formula  symmetry  system  theory  remark  result
gallium oxide Ga₂O₃  No. 12  β-Ga2O3 structure, b < c < a, β = 104°, uniaxial tensile stress along [100]  DFT (r2SCAN)  not checked against measurements  ε_eng at peak tensile stress 10 %
clean tungsten (110) surface  -  inhibitor layer of butanethiol (bound by BuSH → C4H9* + S* + ½ H2), cell footprint 1.48 nm²  RPBE//r2SCAN+rVV10  r2SCAN+rVV10 missed its lab check on layers' densities and losses; the first product reacted further; this form may be reached only by further steps  coverage-dependent reaction energy per added molecule (0 to 0.7 molecules per nm²) -2.64 eV; coverage-dependent reaction energy per added molecule (0.7 to 1.3 molecules per nm²) -2.67 eV; coverage-dependent reaction energy per added molecule (1.3 to 2 molecules per nm²) -2.69 eV; coverage-dependent reaction energy per added molecule (2 to 2.7 molecules per nm²) -1.64 eV
amorphous multicomponent oxide with In, Ga and Zn cations in a mole ratio of 10:1:1  -  In atom (bonded to 5 O; 3.42 Å from the defect) at an O vacancy holding one H (charge +1; as H on metal; the missing O was bonded to 4 In; nearest metals In at 2.2 Å, In at 2.2 Å, In at 2.5 Å, In at 3.1 Å and Zn at 3.4 Å)  DFT (r2SCAN)  not checked against measurements; a learned potential made the glass; without the cell's charged background, about 0.2 eV higher per unit of positive charge; with the core hole its sign may differ  initial-state contribution to the In 1s binding energy shift from the average over In atoms in the defect-free film -0.12 eV; In 1s binding energy shift without final-state effects, relative to the same atom in the absence of the defect 0.07 eV
SiMe2Cl2 adsorbed on bare NiAl(110)  -  coverage 1.08 per nm², intact  rev-vdW-DF2  the same calculation in r2SCAN+rVV10 missed its lab check; at best metastable, as a reacted form is lower in r2SCAN+rVV10  adsorption energy (negative if bound) -0.41 eV
free pair of neutral fluorine and xenon atoms  -  lowest state found, E_int/Vnn, with Vnn the nuclear repulsion energy  scalar-relativistic r2SCAN  not checked against measurements  screening function φ(0.2 Å) 0.251; screening function φ(0.25 Å) 0.193; screening function φ(0.3 Å) 0.153; screening function φ(0.35 Å) 0.125; screening function φ(0.4 Å) 0.102; screening function φ(0.45 Å) 0.0831
amorphous multicomponent oxide with In, Ga and Zn cations in a mole ratio of 2:3:1  -  O atom (bonded to 2 Ga; 1.95 Å from the defect) at interstitial H (charge +1; as a hydroxyl; nearest metals Ga at 2.6 Å, Zn at 2.6 Å, Ga at 2.6 Å, Ga at 2.9 Å and Ga at 3.3 Å)  DFT (r2SCAN)  not checked against measurements; a learned potential made the glass; without the cell's charged background, about 0.2 eV higher per unit of positive charge; with the core hole its sign may differ  initial-state contribution to the O 1s binding energy shift from the average over O atoms in the defect-free film -0.16 eV; O 1s binding energy shift without final-state effects, relative to the same atom in the absence of the defect 0.56 eV
amorphous Ta2O5  -  reaction Ta-O + NH3 → Ta-NH2 + H-O of one molecule with one Ta-O bond, at one 2.04 Å bond picked for a low transition state, with the attacked Ta bonded to 6 O, and the leaving O to 2 Ta at an angle of 159° to the bond  PBE0-D3(BJ) on r2SCAN+rVV10 geometries  not checked against measurements; a learned potential made the glass; other bonds change too; the search is unsure in glasses with a metal; includes a lasting rearrangement of the glass  pre-reaction complex (PRC) formation energy from the free gas molecule and the empty glass host -0.84 eV
an extra Mo atom in organosilicate glass (SiCOH) with two methyl groups to three Si  -  charge 0, mean over cells  PBEsol on r2SCAN geometries  not checked against measurements; the glass is a bond-switching model; a saddle is unconfirmed; an electronic state is unsure  diffusion barrier for 10 Å of travel starting at the global-minimum site 2.02 eV
Al(CH3CH(CH2)CH3)Cp adsorbed on Al/Sc-terminated Al3Sc(111)  -  -  rev-vdW-DF2  this method missed its lab check  formation energy with Al(s), CH₄(g) and H₂(g) as reference states 7.11 eV
wurtzite AlN  P63mc  Ca on Al's site, net spin 1 μB at charge 0 and 0 μB at charge -1  DFT (r2SCAN)  this method missed its lab check  (0/−) CTL above the VBM 0.59 eV; (0/−) CTL below the CBM 4.31 eV
gaseous Al(acac)2  -  name: bis(acetylacetonato)aluminium  ωB97M-V without VV10//ωB97X-D3(BJ)  -  μ 6.43 D
solid Cu(C7H11N2)(C6H12) (C7H11N2 has SMILES CC([NH-])=CC1=NCCC1, C6H12 has SMILES C=CC(C)(C)C)  -  crystal of discrete molecules, P212121, 4 f.u. per primitive cell  rev-vdW-DF2  -  mean r(Cu–N) 1.909 Å; mean r(Cu–C) 1.993 Å; nearest C–H distance between neighboring molecules 2.73 Å; closest intermolecular H···H contact 2.24 Å; nearest N–H distance between neighboring molecules 2.75 Å; nearest Cu–C distance between neighboring molecules 3.67 Å
Cu-Al compound CuAl₂  No. 140  V_Cu–Ar complex, Ar coordination: 11 Al + 3 Cu, one Al relocated (Al site → Cu site)  DFT (r2SCAN)  -  shortest Ar-Al interatomic distance 2.80 Å; shortest Ar-Cu interatomic distance 2.83 Å; off-centre distance of argon from the closest ideal aluminum site (vacated) 0.45 Å
2L WS₂ (3R, AbA/BcB)  -  +1% in-plane biaxial strain, sites labeled bottom to top, uppercase for anions and lowercase for cations  DFT (LDA)  not checked against measurements  valence band maximum with respect to the top-surface vacuum level -5.454 eV; conduction band minimum relative to the top vacuum level -4.246 eV
reaction of adsorbed H₂O with adsorbed Cl to give adsorbed HCl and OH on silicon-terminated IrSi(011) (lattice constants b < a < c)  -  -  harmonic transition-state theory on RPBE//rev-vdW-DF2  only an estimate, as no saddle converged  log10 of the forward reaction rate per site in s⁻¹ at unit coverages and 200 °C 8.2; log10 of the forward reaction rate per site in s⁻¹ at unit coverages and 300 °C 9.0; log10 of the forward reaction rate per site in s⁻¹ at unit coverages and 400 °C 9.6; log10 of the reverse rate coefficient in s⁻¹ per surface site at 300 °C, for unit coverages of the reacting species 11.2
clean molybdenum (110) surface  -  reaction Ru(tmm)(CO)3 → Ru(tmm)(CO)2* + CO* (Ru(tmm)(CO)3 = tricarbonyl(trimethylenemethane)ruthenium), cell footprint 1.12 nm²  RPBE//r2SCAN+rVV10  r2SCAN+rVV10 missed its lab check on barriers; a lower path may exist  transition-state energy relative to the separated reactants -2.24 eV